{"formula": "orthorhombic As1 P1 Sr2 Zn1", "sg": "Cmc21", "xc": "r²SCAN+rVV10", "44 component of the elastic stiffness tensor in Voigt notation [GPa]": 26.5, "55 component of the elastic stiffness tensor in Voigt notation [GPa]": 39.6, "66 component of the elastic stiffness tensor in Voigt notation [GPa]": 39.9}